{"compound": "clean Rh(111)", "system": "ordered monolayer of the phosphonic acid C8H19O3P (R-PO(OH)2 → RPO3* + H2, R = octyl), 4.6 molecules/nm², 2 per cell", "method": "optB88-vdW on rev-vdW-DF2 geometries", "remark": "not checked against measurements; noisy by about 0.05 eV", "surface work function prior to functionalisation [eV]": 5.46}
{"compound": "clean Al(111)", "system": "ordered monolayer of the sulfonic acid C18H38O3S (R-SO3H → RSO3* + ½ H2, R = octadecyl), 3.63 molecules/nm², 1 per cell", "method": "r²SCAN+rVV10 on rev-vdW-DF2 geometries", "remark": "not checked against measurements", "surface work function prior to functionalisation [eV]": 4.17}